{"compound": "gas-phase dissociation SeMe(SMe)⁺ → Se(SMe)⁺ + CH3", "method": "ωB97M-V//ωB97X-D3(BJ)", "remark": "not checked against measurements", "fragmentation energy at 0 K [eV]": 2.93}
{"compound": "gas-phase dissociation Ru(dmbd)(CO)⁺ → Ru(dmbd)⁺ + CO", "system": "dmbd: 2,3-dimethylbutadiene", "method": "ωB97M-V//ωB97X-D3(BJ)", "remark": "not checked against measurements; far from the other functionals", "fragmentation energy at 0 K [eV]": 1.48}
{"compound": "reaction OsOCl2⁺(g) → OsCl2(g) + O⁺(g)", "method": "ωB97M-V//ωB97X-D3(BJ)", "remark": "not checked against measurements", "fragmentation energy at 0 K [eV]": 9.91}
{"compound": "gas-phase dissociation GaMe2(CH2SiMe3)⁺ → GaMe(CH2SiMe3)⁺ + CH3", "method": "ωB97M-V//ωB97X-D3(BJ)", "remark": "not checked against measurements", "fragmentation energy at 0 K [eV]": 0.70}
{"compound": "the gas-phase dissociation SnH3(SH)⁻ → SnH3⁻ + SH", "method": "ωB97M-V//ωB97X-D3(BJ)", "remark": "not checked against measurements", "fragmentation energy at 0 K [eV]": 1.52}
{"compound": "gas-phase dissociation Mo(CO)2(CNMe)⁺ → Mo(CO)2 + CNMe⁺", "system": "CNMe: methyl isocyanide", "method": "ωB97M-V//ωB97X-D3(BJ)", "remark": "not checked against measurements; unsure, as CCSD(T) disagrees; a ground state's spin is unsure", "fragmentation energy at 0 K [eV]": 7.16}
{"compound": "SiCl3⁺ + OH dissociation channel of isolated SiCl3(OH)⁺", "method": "ωB97M-V//ωB97X-D3(BJ)", "remark": "not checked against measurements", "fragmentation energy at 0 K [eV]": 2.13}
{"compound": "gas-phase dissociation Rh(NH2)(OAc)2⁻ (rearranged) → Rh(NH2)(OAc) + OAc⁻", "method": "ωB97M-V//ωB97X-D3(BJ)", "remark": "not checked against measurements", "fragmentation energy at 0 K [eV]": 2.17}
{"compound": "gas-phase dissociation Co(MeCp)⁻ → Co⁻ + MeCp", "method": "ωB97M-V//ωB97X-D3(BJ)", "remark": "not checked against measurements", "fragmentation energy at 0 K [eV]": 2.56}
{"compound": "rearranged MgH(OH)⁺ → Mg(OH)⁺ + H (gas phase)", "method": "ωB97M-V//ωB97X-D3(BJ)", "remark": "not checked against measurements", "fragmentation energy at 0 K [eV]": 3.09}
{"compound": "dissociation of GeH2I2⁻ into GeH2I and I⁻ in the gas phase", "method": "ωB97M-V//ωB97X-D3(BJ)", "remark": "not checked against measurements", "fragmentation energy at 0 K [eV]": 1.28}
{"compound": "gas-phase dissociation SiH2=NH⁺ → SiH2⁺ + NH", "system": "parent molecule: silanimine", "method": "ωB97M-V//ωB97X-D3(BJ)", "remark": "not checked against measurements", "fragmentation energy at 0 K [eV]": 4.51}
{"compound": "gas-phase cleavage of the parent ion NbF2Cl3⁺ into the fragment ion NbF2Cl2⁺ and atomic Cl", "method": "ωB97M-V//ωB97X-D3(BJ)", "remark": "not checked against measurements", "fragmentation energy at 0 K [eV]": 0.59}
{"compound": "gas-phase dissociation MoO2Cl2(NMe3)⁺ (in loosely held pieces) → MoO2Cl2⁺ + NMe3", "method": "ωB97M-V//ωB97X-D3(BJ)", "remark": "not checked against measurements", "fragmentation energy at 0 K [eV]": 4.32}
{"compound": "the gas-phase dissociation Ir(OH)3⁻ → Ir(OH)2 + OH⁻", "method": "ωB97M-V//ωB97X-D3(BJ)", "remark": "not checked against measurements; a ground state's spin is unsure; spin-contaminated", "fragmentation energy at 0 K [eV]": 2.88}
{"compound": "the gas-phase dissociation BCl2(O2CH)⁻ → BCl2⁻ + O2CH", "method": "ωB97M-V//ωB97X-D3(BJ)", "remark": "not checked against measurements", "fragmentation energy at 0 K [eV]": 5.08}
{"compound": "gas-phase dissociation RuCpEt(CO)⁻ (rearranged) → RuEt(CO) + Cp⁻", "method": "ωB97M-V//ωB97X-D3(BJ)", "remark": "not checked against measurements", "fragmentation energy at 0 K [eV]": 3.02}
{"compound": "the gas-phase dissociation Ge(OMe)3⁺ → Ge(OMe)2 + OCH3⁺ (rearranged)", "method": "ωB97M-V//ωB97X-D3(BJ)", "remark": "not checked against measurements", "fragmentation energy at 0 K [eV]": 1.48}
{"compound": "gas-phase dissociation BH2(OSiMe3)⁺ → BH2⁺ + OSiMe3", "method": "ωB97M-V//ωB97X-D3(BJ)", "remark": "not checked against measurements", "fragmentation energy at 0 K [eV]": 5.20}
{"compound": "gas-phase dissociation TeMe(NCO)⁻ → Te(NCO)⁻ + CH3", "method": "ωB97M-V//ωB97X-D3(BJ)", "remark": "not checked against measurements", "fragmentation energy at 0 K [eV]": 1.19}
{"compound": "gas-phase dissociation IrCp(N2)⁺ → IrCp⁺ + N2", "method": "ωB97M-V//ωB97X-D3(BJ)", "remark": "not checked against measurements", "fragmentation energy at 0 K [eV]": 1.21}
{"compound": "gas-phase dissociation GaMe2(nBu)⁻ → GaMe2 + nBu⁻", "method": "ωB97M-V//ωB97X-D3(BJ)", "remark": "not checked against measurements; the ion is at best metastable", "fragmentation energy at 0 K [eV]": 2.97}
{"compound": "gas-phase dissociation Zn(acac)2⁺ → Zn(acac)⁺ + acac", "system": "acac: acetylacetonato", "method": "ωB97M-V//ωB97X-D3(BJ)", "remark": "not checked against measurements", "fragmentation energy at 0 K [eV]": 3.11}
{"compound": "dissociation of BClI2⁻ into BI2 and Cl⁻ in the gas phase", "method": "ωB97M-V//ωB97X-D3(BJ)", "remark": "not checked against measurements", "fragmentation energy at 0 K [eV]": 2.48}